harmonic transition-state theory on rev-vdW-DF2 gives the reaction AlH3(N(CH3)3)* → AlH3* + N(CH3)3* on Mo(110) precovered with 2.3 acac per nm² (1.75 nm² cell, acac: acetylacetonate) (remark: this method missed its lab check on clean surfaces' barriers; the layer has a lower arrangement that the search missed; only an estimate, as no saddle converged; may be too fast, as any rise to the separated fragments isn't counted) a common logarithm of the reaction probability per surface collision from the gas phase at 300 °C, layer blocking not included of 0.0.
harmonic transition-state theory on rev-vdW-DF2 gives the reaction IrCp(CO)2* → Ir(CO)2* + (Cp)* on Ir(111) precovered with 5.6 NH per nm² (simulation cell of 1.61 nm² in the surface plane) (remark: this method missed its lab check on clean surfaces' barriers; the layer has a lower arrangement that the search missed; the barrier may be too high, as the path starts above the reactants' lowest state; counts from the reactant's rearranged layer; the top may be too high, as its layer is in a higher form than the reactant's; the search may have missed a lower arrangement of the layer; no saddle was found on the path; may be too fast, as any rise to the separated fragments isn't counted) a common logarithm of the reaction probability per surface collision from the gas phase at 300 °C, layer blocking not included of -5.4.
harmonic transition-state theory on optB88-vdW//rev-vdW-DF2 predicts that the dissociation of adsorbed (CH3)2NNH2 into adsorbed CH3N(CH2)NH2 and H on Ru(0001) with 1.3 preadsorbed ethylbenzene molecules per nm² (1.59 nm² cell, PhEt: ethylbenzene) (remark: the same calculation in rev-vdW-DF2 missed its lab check on clean surfaces' barriers; any barrier to entering the layer is left out; may be too fast, as any rise to the separated fragments isn't counted) has a common logarithm of the reaction probability per surface collision from the gas phase at 300 °C, layer blocking not included of -0.1.